{"compound": "α-aluminum oxide", "space_group": "R-3c", "system": "Zr_Al–Ge_Al complex, charge +1, spin 1/2, about C3 symmetry, nucleus: Al with 6 O at 1.82 to 2.06 Å, 2.92 Å from the atom with the most spin, mean of 3 alike", "method": "PBEsol on HSE06 geometries", "remark": "this charge is never the stable one", "quadrupole coupling constant CQ(²⁷Al) [MHz]": -3.68, "Voronoi spin population of the atom [electrons]": 0.000}
{"compound": "Te-substituted GaAlAs2 (P-4m2, 3.12% of As atoms replaced, dopant density 6.8×10²⁰ cm⁻³)", "system": "ordered alloy, periodic array of neutral dopants, at the undoped r2SCAN lattice, no spin-orbit coupling", "method": "LAK on r2SCAN geometries", "remark": "not checked against measurements", "CBM-referenced Gamma-valley energy of the dopant-free host [eV]": 0.143, "doping-induced change in the conduction valley offset EΓ − Ec [eV]": -0.009, "conduction valley energy at k = 0.94·M (from Γ) relative to the CBM in the undoped host [eV]": 0.248, "change on doping in the energy of the conduction valley at 0.94 of the way from Γ to M relative to the band edge [eV]": -0.013}
{"compound": "Ir(acac)(CO)2* → Ir(CO)2* + acac* on Ir(211) with 7.7 CO nm⁻² preadsorbed", "system": "1.82 nm² cell, acac: acetylacetonate", "method": "harmonic transition-state theory on RPBE//rev-vdW-DF2", "remark": "may be too fast, as any rise to the separated fragments isn't counted", "log10 of the reactive sticking probability at 300 °C, assuming no blocking by the layer": -24.9}
{"compound": "GaP (gallium(III) phosphide)", "system": "H_i–V_P complex, charge +1, spin 1/2, about Cs symmetry, nucleus: Ga with 1 H at 1.60 Å and 3 P at 2.35 to 2.36 Å, 3.91 Å from the atom with the most spin", "method": "DD-PBE0 on HSE06 geometries", "remark": "this charge is never the stable one", "Voronoi spin population of the atom [electrons]": 0.035}
{"compound": "O vacancy in amorphous In–Sb–O with a cation ratio In:Sb of 5:1", "method": "DFT-HSE06", "remark": "a learned potential made the glass; probably too shallow; leaves out levels buried in the valence band; some of its traps are shallow in r2SCAN, and may ionise in a larger cell", "standard deviation over sites of the occupied Kohn-Sham defect level, charge 0 [eV]": 0.39}
{"compound": "silicon dangling bond back-bonded to three oxygen atoms near the interface of SiO2 with Si0.5Ge0.5(001) coherently strained to Si", "system": "3.6 Å into the amorphous SiO2 from interface 2, total charge 0, reaction: Si-Cl + H2O → Si-OH + HCl", "method": "RPBE + transition-state theory with a kT/h prefactor", "remark": "one path at one site in one model; the reactants have a lower arrangement; not checked against measurements", "decadic logarithm of the forward rate constant in 1/s, corrected for zero-point energy, at 125 °C": 0.5, "decadic logarithm of the forward rate constant in 1/s, corrected for zero-point energy, at 400 °C": 5.8}
{"compound": "AlN (aluminum nitride)", "system": "N_i–B_Al complex, charge +2, Cs symmetry, local vibrational mode: the 2nd highest of 5", "method": "DFT-r2SCAN", "¹¹B→¹⁰B isotope shift of the harmonic frequency for the defect's B atom [cm⁻¹]": 35.7}
{"compound": "GaN (gallium(III) nitride)", "system": "V_Ga–In_Ga complex, charge -2, spin 1/2, about Cs symmetry, nucleus: Ga with 4 N at 1.85 to 1.99 Å, 3.84 Å from the atom with the most spin, mean of 2 alike", "method": "r2SCAN on HSE06 geometries", "remark": "the isotropic part lacks core polarization; in a test radical the isotropic part was over 25% off the all-electron value", "isotropic hyperfine parameter a(⁶⁹Ga) [MHz]": -12.3, "dipolar hyperfine coupling T(⁶⁹Ga) (A∥ = A_iso + 2T) [MHz]": 0.30}
{"compound": "Br adatom on Si-precovered (17.7 per nm²), Si-terminated Mo3Si(110)", "system": "1.35 nm² cell", "method": "r2SCAN+rVV10//rev-vdW-DF2", "remark": "the same calculation in rev-vdW-DF2 missed its lab check on clean surfaces; the search may have missed a lower arrangement of the layer", "surface binding energy of the adsorbate, Eb (negative if bound) [eV]": -3.13, "change in E_ads with respect to the pristine surface (positive = less strongly bound) [eV]": -0.16}
{"compound": "α-cristobalite SiO2(101) surface with 4.9 single silanol groups/nm²", "system": "reaction O-WF5* + H2S → O-WF4(SH)* + HF (co-reactant's ligand exchange; following O-H* + WF6 → O-WF5* + HF; the grafted W is bonded to one O of the surface), 1.63 nm² cell", "method": "transition-state theory on HSE06-D3(BJ)//r2SCAN+rVV10 with a ωB97M-V cluster correction", "remark": "r2SCAN+rVV10 missed its lab check on barriers; a higher saddle may lie on the way", "base-10 logarithm of the forward reaction rate constant (s⁻¹) from the adsorbed complex at 300 °C": -1.2, "base-10 logarithm of the forward reaction rate constant (s⁻¹) from the adsorbed complex at 400 °C": 0.3}
{"compound": "monoclinic hafnia", "space_group": "P21/c", "system": "Y_Hf–Sn_Hf complex, charge -1, atom: O with 1 Sn at 1.99 Å, 1 Hf at 2.08 Å and 1 Y at 2.19 Å, 2.0 Å from the defect", "method": "PBEsol ΔSCF on r2SCAN geometries", "remark": "such values missed their lab check", "oxygen 1s core-electron binding energy minus its value at the same site in the defect-free lattice [eV]": -0.39, "O 1s core-level binding energy shift relative to the average over O sites in the perfect crystal [eV]": -0.63}
{"compound": "the reaction AlH3* + NiCl2* → AlH3Cl* + NiCl* on Al-terminated Ni2Al3(10-11)", "method": "RPBE//rev-vdW-DF2", "transition-state energy relative to the separately adsorbed reactants [eV]": 0.59}
{"compound": "TaN", "space_group": "P-62m", "system": "H migration by the interstitial mechanism, no tunneling, in the slowest direction, within the (001) plane", "method": "RPBE + harmonic transition-state theory on rescaled r2SCAN geometries and vibrations", "remark": "not checked against measurements", "log10 of the diffusion coefficient in m²/s at 100 °C": -44.6, "log10 of the diffusion coefficient in m²/s at 400 °C": -27.1, "log10 of the diffusion coefficient in m²/s at 800 °C": -19.0, "log10 D0 (D0 in m²/s, T = 400 °C)": -5.3}
{"compound": "bare (110)-oriented Cu", "system": "band of the symmetric N-C stretch of CH3 bonded to N (one mode per cell) at the reacting site after the step SiMe3(NMe2) → SiMe3* + NMe2*, 1.1 nm² cell", "method": "DFT-PBEsol", "remark": "not checked against measurements; the product may have lower forms", "IR intensity per cell with the field normal to the surface [km/mol]": 11}
{"compound": "CO on amorphous Si3N4 (4.3 F and 4.3 NH per nm²)", "system": "coverage 0.86 per nm², reacted: its C on 1 N and 1 Si, inserted into a surface bond, and in the surface 1 Si-N bond opened", "method": "RPBE-D3//r2SCAN+rVV10", "remark": "not checked against measurements; one small patch, and a learned potential made the glass; the surface is metastable, as it has a lower form; other products may be lower", "reactive adsorption energy from the gas (negative if exothermic) [eV]": -0.39}
{"compound": "In_4 cluster on a 1T-HfS2 monolayer", "system": "unreacted with the surface", "method": "HSE06+D3(BJ)//r2SCAN+rVV10", "remark": "the same calculation in r2SCAN+rVV10 missed its lab check; a larger cell may hold a lower, longer shape; the program warned about an electronic state", "E(heaped or upright) − E(flat-lying) [eV]": 0.83}
{"compound": "second transition state in the aqueous cleavage of the Si-C bond of Si(OH)3-CF3 (a cluster model of a low-k film, as made or after a plasma) by acid hydrolysis with H3O⁺", "system": "3 further explicit waters, etchant at 1 mol/L, associative path; at this point: Si-C breaks and 2 H transfers", "method": "B3LYP-D4/C-PCM", "silicon–carbon separation along the bond to the leaving group [Å]": 2.882, "imaginary frequency magnitude [cm⁻¹]": 145}
{"compound": "diffusion of the interstitial Cu along the Σ13 (320)[001] symmetric tilt grain boundary in rock-salt TiN", "method": "DFT-r2SCAN", "remark": "not checked against measurements; a path might leave an antisite behind; may depend on the cell's width", "migration energy along [2-30] [eV]": 6.81, "minimum migration barrier over directions, relative to the bulk value [eV]": 1.14, "migration barrier in the easiest direction minus the bulk's, plus the segregation energy [eV]": -5.60}
{"compound": "orthorhombic Si2CN4 (silicon carbodiimide nitride)", "space_group": "Aea2", "system": "Mo_Si center", "method": "DD-RSH-CAM", "highest stable charge q [e]": 2}
{"compound": "Ge(001) surface with a 2×1 surface unit cell and H termination", "system": "neutral In atom on Ge's site, 1.28 nm² cell", "method": "HSE06-D3(BJ)//r2SCAN+rVV10", "remark": "r2SCAN+rVV10 missed its lab check", "segregation energy from the ninth to the top atomic layer, negative if favourable [eV]": -0.08, "ΔE(9→2), negative when favorable [eV]": -0.06, "third-layer segregation energy between the dimer rows, referenced to the ninth layer, negative if favourable [eV]": -0.36, "energy change on moving the atom from the ninth to the third layer, beneath a dimer row [eV]": 0.34, "ΔE(9→4) between dimer rows, negative when favorable [eV]": -0.15, "E_seg(9→4), site below a dimer row, negative = favourable [eV]": 0.30}
{"compound": "oxygen vacancy near the interface between Al2O3 and As-terminated In0.5Ga0.5As(001)", "system": "2.1 Å into the amorphous Al2O3 from interface 2, the lower As-terminated (001) face of In0.5Ga0.5As against Al2O3, at a site bonded to 3 Al", "method": "HISS", "remark": "one site in one model; shallow levels aren't counted", "equilibrium defect charge state across the full band gap of In0.5Ga0.5As [e]": 0.00}
{"compound": "zinc-blende Si0.5Ge0.5", "space_group": "F-43m", "system": "H_i–Ga_Si complex, an ordered alloy, net spin 1 μB at charge -1 and 0 μB at charge -2, in a metastable form at charge -1", "method": "DFT-HSE06", "remark": "one charge is never the lowest (negative U); the pair isn't bound at some charges; depends on the cell's size", "mass-weighted atomic displacement between the relaxed -1 and -2 charge states [amu^½ Å]": 1.67, "largest atomic displacement between the -1 and -2 charge states [Å]": 0.15}
{"compound": "rutile germania", "system": "vanadium atom occupying a germanium lattice site, charge -1, spin 1, about D2h symmetry, nucleus: Ge with 6 O at 1.84 to 1.92 Å, 3.44 Å from the atom with the most spin, mean of 4 alike", "method": "DD-PBE0 on HSE06 geometries", "remark": "the isotropic part lacks core polarization", "isotropic ⁷³Ge hyperfine constant [MHz]": -3.57, "⁷³Ge axial hyperfine parameter b (defined by A∥ = a + 2b) [MHz]": -0.16}
{"compound": "InN (indium(III) nitride)", "system": "Se_N center, with chemical potentials relative to the elements of -1.36 eV for Se and -0.2 eV for N", "method": "r2SCAN with HSE06 band edges", "remark": "an unsure finite-size correction; not converged with the cell's size; not checked against measurements", "defect formation energy at the valence band maximum (q = +1) [eV]": -0.38, "energy of defect formation with the Fermi level at the gap centre [eV]": -0.04}
{"compound": "P_Si at the coincidence-site-lattice interface between Si-terminated CoSi2(111) and N-terminated wurtzite AlN(000-1)", "system": "one solute atom per 1.10 nm², matched at 9:13 surface cells, rotated by 13.9°, AlN strained by 0.7% and 0.7%", "method": "DFT-PBEsol", "remark": "the same calculation in r2SCAN missed its lab check; an idealized interface, with no sites tried inside the AlN; the conductor would break within itself first", "Rice-Wang embrittlement energy per solute atom, signed negative for embrittlers and positive for cohesion enhancers, solute ending up on the CoSi2 fracture surface [eV]": -0.76}
{"compound": "the gas-phase ligand exchange Ga(C2H5)2F + Zn(C2H5)2 → Ga(C2H5)3 + Zn(C2H5)F", "method": "collision-limit rate theory on PW6B95-D3(BJ)//ωB97X-D3(BJ)", "remark": "not checked against measurements; no saddle was found, and the real rate may be far lower", "decadic logarithm of an upper limit on the reaction rate constant in cm³ per molecule per second at 100 °C in the high-pressure limit": -12.3, "decadic logarithm of an upper limit on the reaction rate constant in cm³ per molecule per second at 200 °C in the high-pressure limit": -11.8, "decadic logarithm of an upper limit on the reaction rate constant in cm³ per molecule per second at 300 °C in the high-pressure limit": -11.4, "decadic logarithm of an upper limit on the reaction rate constant in cm³ per molecule per second at 400 °C in the high-pressure limit": -11.2}
{"compound": "amorphous indium gallium zinc oxide with an atomic ratio of In:Ga:Zn = 4:1:1", "system": "O atom (bonded to 3 In and 1 Ga at 1.86 to 2.43 Å), defect-free, quenched sample 6", "method": "LAK on r2SCAN geometries", "remark": "such values missed their lab check; a learned potential made the glass; the sign means little, as η is near 1", "¹⁷O NMR quadrupolar coupling parameter C_Q [MHz]": -2.52}
{"compound": "Si(100)-(2×1), with one F on each dimer atom", "system": "etch step (*Ge)(*Si)SiF2 + F(g) → (*Ge)SiF3 + *Si• (F• breaking the Si-Si back bond; once the site has reacted with 1 F2; Ge in place of one of the site's Si neighbours), 1.18 nm² cell", "method": "rev-vdW-DF2//r2SCAN+rVV10", "remark": "not checked against measurements; the path was followed in a higher electronic state", "reaction energy relative to the separated reactants [eV]": -4.17}
{"compound": "baddeleyite (zirconium dioxide)", "system": "V_O, threefold O site, charge +2, no free-carrier scattering, averaged over directions", "method": "HSE06 (partly with r2SCAN force constants) + T-matrix and Boltzmann transport", "remark": "the same calculation in r2SCAN missed its lab check on dopants that give free carriers; the defect's scattering is probably a little low; the host's anharmonic force constants fit less well than usual; a lower structure may have been missed; this charge state may not be the stable one", "defect concentration for a 10% reduction in lattice thermal conductivity at 300 K [cm⁻³]": 5.2e+19, "defect concentration for a 50% reduction in lattice thermal conductivity at 300 K [cm⁻³]": 8.6e+20}
{"compound": "a (110) superlattice of perovskite SrTiO3 and SrHfO3", "system": "1 and 3 cation planes in turn, stress-free, space group P21, pseudocubic axes a ≤ b, single domain at 0 K and fixed strain", "method": "DFT (LDA)", "remark": "not checked against measurements; the cell is polar, so this may be a frozen ferroelectric's response; omits the quantum motion that keeps real SrTiO3 non-polar", "smallest principal static dielectric constant εs,min": 27.7, "median eigenvalue of the static permittivity tensor εs": 33.1, "largest principal component of the total (electronic + ionic) static dielectric tensor": 37.1}
{"compound": "O vacancy plus 2 F close to the interface between SiO2 and 4H-polytype SiC(11-20)", "system": "0.6 Å into the amorphous SiO2 from interface 1", "method": "DFT-HSE06", "remark": "one site in one model; shallow levels aren't counted", "equilibrium defect charge for any Fermi-level position in the band gap of 4H-SiC [e]": 0.00}
{"compound": "reaction H2* → 2 H* on O-precovered (12.1 nm⁻²), Si-terminated tetragonal WSi2(112)", "system": "1.24 nm² cell", "method": "harmonic transition-state theory on r2SCAN+rVV10//rev-vdW-DF2", "remark": "the same calculation in rev-vdW-DF2 missed its lab check on clean surfaces' barriers; the barrier may be too high, as the path starts above the reactants' lowest state; the surface itself rearranges; the layer rearranges into a higher form than its reference, and a lower one may exist; may include a further rebuilding of the surface", "log10 of the reactive sticking probability at 300 °C, assuming no blocking by the layer": -7.5}